2H-MoTe2 [P6_3/mmc, no. 194], Be at the Mo position / HSE06 hybrid DFT / (−1/−2) level relative to the valence band maximum: 0.89 eV / (−1/−2) level's depth below the conduction band minimum: 0.32 eV
ZrSiO4 [I41/amd], Cr on Zr's site / DD-RSH-CAM (remark: less sure for a partly filled d or f shell; this method missed its lab check) / (+1/−1) level relative to the valence band maximum: 1.60 eV / (+1/−1) level's depth below the conduction band minimum: 6.40 eV